DFT results

KTlPuBr6 in P-31c was studied in r²SCAN+U, where its field gradient Vzz (K) equals 0.58 ×10²¹ V/m², its field gradient's asymmetry (K) equals 0.00, its quadrupole coupling size (K) equals 0.848 MHz, its highest NQR line (K) equals 0.424 MHz, its field gradient Vzz (Tl) equals 3.14 ×10²¹ V/m² and its field gradient's asymmetry (Tl) equals 0.00.